Simulation summary

DFT (PBEsol) predicts that monoclinic HfVS4 (hafnium vanadium sulfide) in P21/c has a ρ_calc of 5.317 g cm⁻³, an average distance from each atom to its closest neighbor of 2.351 Å, a cell parameter a of 6.404 Å, a lattice constant b of 6.087 Å, a lattice parameter c of 6.323 Å and an angle between the a and c axes of the conventional cell of 115.0 °.

DFT (PBEsol) predicts that cubic double perovskite BiBr6Cs2Cu has a ρ_calc of 5.191 g cm⁻³, an average distance from each atom to its closest neighbor of 2.879 Å, a cell parameter a of 10.92 Å and an average distance from the Cu site to its 6 nearest neighbors of 2.601 Å.

DFT (PBE) predicts that trigonal AlB2NP2 in P3m1 has a ρ_calc of 3.052 g cm⁻³, an average distance from each atom to its closest neighbor of 1.867 Å, a cell parameter a of 2.802 Å, a lattice parameter c of 9.964 Å and an average distance from the N site to its 4 nearest neighbors of 1.658 Å.

DFT (PBEsol) predicts that tetragonal Nb-Zn compound NbZn in P4/mmm has a ρ_calc of 8.495 g cm⁻³, an average distance from each atom to its closest neighbor of 2.793 Å, a cell parameter a of 2.804 Å, a lattice parameter c of 3.935 Å and an average distance from the Zn site to its 12 nearest neighbors of 2.797 Å.

DFT (LDA) predicts that tetragonal ordered AlP0.2As0.8 in I-4 has a ρ_calc of 3.515 g cm⁻³, an average distance from each atom to its closest neighbor of 2.404 Å, a cell parameter a of 8.860 Å, a lattice parameter c of 5.604 Å and an average distance from the Al site to its 4 nearest neighbors of 2.427 Å.

DFT (PBEsol) predicts that zincblende zinc(II) oxide (biaxially strained by -4.5% in the (110) plane) has a ρ_calc of 5.965 g cm⁻³, an average distance from each atom to its closest neighbor of 1.951 Å, a minimum distance from O to its nearest neighbors of 1.951 Å, a longest O bond length in the first coordination shell of 1.954 Å and an out-of-plane strain ε⊥ for the (110) orientation of 4.883 %. In the lab, unstrained ZnO (zincite, P63mc) shows a density of 5.68 g/cm³ (from specific gravity).

DFT (PBE) gives cubic iridium monosilicide in Pm-3m a ρ_calc of 13.47 g cm⁻³, an average distance from each atom to its closest neighbor of 2.603 Å, a cell parameter a of 3.006 Å and an average distance from the Ir site to its 8 nearest neighbors of 2.603 Å. When IrSi (Pnma) is measured, the density is 13.065 g/cm³ (X-ray).

DFT (r2SCAN) predicts that monoclinic AlCuSSe in Cc has a ρ_calc of 4.208 g cm⁻³, an average distance from each atom to its closest neighbor of 2.305 Å, a cell parameter a of 7.696 Å, a lattice constant b of 7.697 Å, a lattice parameter c of 6.580 Å and an angle between the a and c axes of the conventional cell of 125.3 °.

DFT (PBE) gives AuMnV2O7 in C2 a ρ_calc of 5.264 g cm⁻³, an average distance from each atom to its closest neighbor of 1.781 Å, a cell parameter a of 7.519 Å, a lattice constant b of 8.086 Å, a lattice parameter c of 5.123 Å and an angle between the a and c axes of the conventional cell of 109.3 °.

DFT (PBEsol) gives B2 silver monofluoride (biaxially strained by +1% in the (001) plane) a ρ_calc of 8.119 g cm⁻³, an average distance from each atom to its closest neighbor of 2.564 Å, a minimum distance from F to its nearest neighbors of 2.564 Å, a longest F bond length in the first coordination shell of 2.564 Å and an out-of-plane strain ε⊥ for the (001) orientation of -1.202 %. When unstrained AgF (rock salt (B1), Fm-3m) is measured, the density is 7.076 g/cm³.

DFT (PBEsol) predicts that tetragonal Mn2HgTe3 (manganese mercury telluride) in I-4m2 (ferromagnetic (100) sheets with alternating magnetization) has a ρ_calc of 6.187 g cm⁻³ and an average distance from each atom to its closest neighbor of 2.700 Å.

DFT (PBEsol) predicts that tetragonal BaPbTi2O6 (barium lead titanium oxide) in P4mm has a ρ_calc of 7.031 g cm⁻³, an average distance from each atom to its closest neighbor of 2.044 Å, a cell parameter a of 5.559 Å, a lattice parameter c of 4.099 Å and an average distance from the Ba site to its 12 nearest neighbors of 2.824 Å.

DFT (PBE) predicts that hexagonal ordered Ta0.5Nb0.5N in P-6m2 has a ρ_calc of 11.45 g cm⁻³, an average distance from each atom to its closest neighbor of 2.235 Å, a cell parameter a of 2.956 Å, a lattice parameter c of 5.783 Å and an average distance from the Nb site to its 6 nearest neighbors of 2.241 Å.

DFT (PBEsol) gives zinc-blende CdS in F-43m a ρ_calc of 4.856 g cm⁻³, an average distance from each atom to its closest neighbor of 2.522 Å, a cell parameter a of 5.825 Å and an average distance from the S site to its 4 nearest neighbors of 2.522 Å. Experimentally, it has a density of 4.82 g/cm³ (cubic) and a = 5.83 Å (cF8).

DFT (PBE) predicts that orthorhombic ordered Zn0.8Hg0.2Te in Imm2 has a ρ_calc of 5.923 g cm⁻³, an average distance from each atom to its closest neighbor of 2.693 Å, a cell parameter a of 4.437 Å, a lattice constant b of 22.18 Å, a lattice parameter c of 6.269 Å and an average distance from the Zn site to its 4 nearest neighbors of 2.685 Å.

DFT (LDA) gives cubic ordered PbTe0.75Se0.25 in P-43m a ρ_calc of 6.178 g cm⁻³, an average distance from each atom to its closest neighbor of 2.975 Å, a cell parameter a of 7.026 Å and an average distance from the Pb site to its 4 nearest neighbors of 3.044 Å.

PBE+D3(BJ) predicts that trigonal Ta2ReMoSe8 (tantalum rhenium molybdenum selenide) in P3m1 has a ρ_calc of 8.640 g cm⁻³, an average distance from each atom to its closest neighbor of 2.556 Å, a cell parameter a of 3.369 Å, a lattice parameter c of 24.95 Å and an average distance from the Re site to its 6 nearest neighbors of 2.517 Å.

rev-vdW-DF2 gives Eu2ZnSe3 in I4/mmm a ρ_calc of 6.453 g cm⁻³, an average distance from each atom to its closest neighbor of 2.929 Å, a cell parameter a of 4.139 Å, a lattice parameter c of 18.21 Å and an average distance from the Eu site to its 6 nearest neighbors of 2.956 Å.

DFT (PBEsol) gives cubic In-Cu-Ni-Sn compound InCuNiSn in F-43m a ρ_calc of 8.648 g cm⁻³, an average distance from each atom to its closest neighbor of 2.810 Å, a cell parameter a of 6.489 Å and an average distance from the In site to its 8 nearest neighbors of 2.810 Å.

DFT (PBE) predicts that Ag6AlPb in Pmm2 has a ρ_calc of 9.625 g cm⁻³, an average distance from each atom to its closest neighbor of 2.895 Å, a cell parameter a of 4.740 Å, a lattice constant b of 6.211 Å, a lattice parameter c of 5.166 Å and an average distance from the Pb site to its 12 nearest neighbors of 3.060 Å.

DFT (PBE) gives fluorite-type germanium oxide a ρ_calc of 6.147 g cm⁻³, an average distance from each atom to its closest neighbor of 2.094 Å, a cell parameter a of 4.835 Å and a min. NN distance for Ge of 2.094 Å. When GeO2 (phase not stated) is measured, the density is 4.25 g/cm³.

DFT (PBE) gives tetragonal Ge2HfO6Zr in P4/mmm a ρ_calc of 6.095 g cm⁻³, an average distance from each atom to its closest neighbor of 2.221 Å, a cell parameter a of 4.113 Å, a lattice parameter c of 8.229 Å and an average distance from the Ge site to its 12 nearest neighbors of 2.909 Å.

DFT (PBEsol) gives tetragonal LiLaMo2O8 (lithium lanthanum molybdenum oxide) in I-4 a ρ_calc of 4.920 g cm⁻³, an average distance from each atom to its closest neighbor of 1.889 Å, a cell parameter a of 5.273 Å, a lattice parameter c of 11.31 Å and an average distance from the Mo site to its 4 nearest neighbors of 1.780 Å.

DFT (PBEsol) predicts that cubic Mn3Ge (manganese germanide) in Pm-3m has a ρ_calc of 8.500 g cm⁻³, an average distance from each atom to its closest neighbor of 2.541 Å, a cell parameter a of 3.593 Å and an average distance from the Mn site to its 12 nearest neighbors of 2.541 Å.

DFT (PBEsol) gives 4H-gold in P63/mmc a ρ_calc of 19.26 g cm⁻³, an average distance from each atom to its closest neighbor of 2.866 Å, a cell parameter a of 2.866 Å, a lattice parameter c of 9.553 Å and an average distance from the Au site to its 12 nearest neighbors of 2.885 Å. In experiments on Au (fcc, Fm-3m), the density is 19.28 g/cm³ (293 K, X-ray diffraction).

DFT (PBE) predicts that Cs2Mg2SbBi in P4mm has a ρ_calc of 4.614 g cm⁻³, an average distance from each atom to its closest neighbor of 3.286 Å, a cell parameter a of 5.026 Å, a lattice parameter c of 9.193 Å and an average distance from the Cs site to its 9 nearest neighbors of 4.010 Å.

DFT (PBEsol) predicts that hexagonal CdFMnN in P-6m2 (at p = 5 GPa) has a ρ_calc of 5.861 g cm⁻³, an average distance from each atom to its closest neighbor of 2.217 Å and an average distance from the Mn site to the atoms in its nearest-neighbour shell of 2.217 Å.

DFT (r2SCAN) gives monoclinic Ge3Ir2Pt2Si in Pm a ρ_calc of 13.51 g cm⁻³, an average distance from each atom to its closest neighbor of 2.449 Å, a cell parameter a of 5.517 Å, a lattice constant b of 3.653 Å, a lattice parameter c of 6.222 Å and an angle between the a and c axes of the conventional cell of 90.48 °.

DFT (PBE) gives orthorhombic In2GaAl4As7 (indium gallium aluminum arsenide) in Imm2 a ρ_calc of 4.394 g cm⁻³, an average distance from each atom to its closest neighbor of 2.507 Å, a cell parameter a of 4.142 Å, a lattice constant b of 29.00 Å, a lattice parameter c of 5.863 Å and an average distance from the As site to its 4 nearest neighbors of 2.540 Å.

DFT (r2SCAN) predicts that tetragonal CoRu3Ni2Si3 (cobalt ruthenium nickel silicide) in I-4m2 has a ρ_calc of 7.584 g cm⁻³, an average distance from each atom to its closest neighbor of 2.356 Å, a cell parameter a of 3.871 Å, a lattice parameter c of 16.48 Å and an average distance from the Ru site to its 4 nearest neighbors of 2.373 Å.

DFT (PBEsol) gives fluorite-type stannic oxide a ρ_calc of 7.580 g cm⁻³, an average distance from each atom to its closest neighbor of 2.205 Å, a cell parameter a of 5.092 Å and an average distance from the Sn site to its 8 nearest neighbors of 2.205 Å. Experimentally, SnO2 (tetragonal, P42/mnm) has a density of 7 g/cm³.

DFT (r2SCAN) predicts that hexagonal Ca5ZnO6 (calcium zinc oxide) in P-6m2 has a ρ_calc of 3.180 g cm⁻³, an average distance from each atom to its closest neighbor of 2.222 Å, a cell parameter a of 3.948 Å, a lattice parameter c of 13.99 Å and an average distance from the Ca site to its 5 nearest neighbors of 2.316 Å.